Computed values

[SevenNet-l3i5 (machine-learned potential)] TaNbAsP in Pc, +1% biaxial strain in the (010) plane: E(ε) − E(0) = 3.918 meV/atom, mean in-plane normal stress in the tension-positive convention = 3.619 GPa
[rVV10] HfSeH2 in R-3m, -3% biaxial strain in the (0001) plane: E(ε) − E(0) = 18.41 meV/atom, mean in-plane normal stress in the tension-positive convention = -7.903 GPa
[GGA-PBEsol] Cs4TlI4Cl in I4, +1.6% uniaxial strain along [100]: E(ε) − E(0) = 0.635 meV/atom, applied uniaxial stress (σ > 0 for tension) = 0.251 GPa
[rVV10] In3GaSe3S in Cm, +1.5% uniaxial strain along [001]: E(ε) − E(0) = 1.091 meV/atom, applied uniaxial stress (σ > 0 for tension) = 0.818 GPa
[CHGNet 0.3.0 (machine-learned potential)] Rb2VCl3F in Immm, +0.8% uniaxial strain along [001] (remark: not the ground state): E(ε) − E(0) = 0.110 meV/atom, applied uniaxial stress (σ > 0 for tension) = 0.156 GPa
[PET-OMat-S (machine-learned potential)] Si3Ge7 in R3m, +1% biaxial strain in the (0001) plane: E(ε) − E(0) = 2.275 meV/atom, mean in-plane normal stress in the tension-positive convention = 1.567 GPa
[r²SCAN] MgZnO2 in Cmmm, -0.5% biaxial strain in the (001) plane: E(ε) − E(0) = 0.310 meV/atom, mean in-plane normal stress in the tension-positive convention = -0.685 GPa
[PET-OMat-S+D3(BJ) (machine-learned potential)] CuBiS2 in Pnma, -2.4% uniaxial strain along [001], other dimensions held: E(ε) − E(0) = 3.981 meV/atom, applied uniaxial stress (σ > 0 for tension) = -2.599 GPa
[r²SCAN] wurtzite BP in P63mc, +0.75% biaxial strain in the (11-20) plane: E(ε) − E(0) = 1.881 meV/atom, mean in-plane normal stress in the tension-positive convention = 3.394 GPa
[PET-OMat-S (machine-learned potential)] orthorhombic CsPbBr3 in Pnma, +0.8% uniaxial strain along [001]: E(ε) − E(0) = 0.092 meV/atom, applied uniaxial stress (σ > 0 for tension) = 0.089 GPa
[r²SCAN] LiZnPO4 in I-4, +0.5% uniaxial strain along [100]: E(ε) − E(0) = 0.053 meV/atom, applied uniaxial stress (σ > 0 for tension) = 0.292 GPa
[GGA-PBEsol] Li3NbO4 in I4/mmm, -0.75% biaxial strain in the (110) plane: E(ε) − E(0) = 0.732 meV/atom, mean in-plane normal stress in the tension-positive convention = -1.786 GPa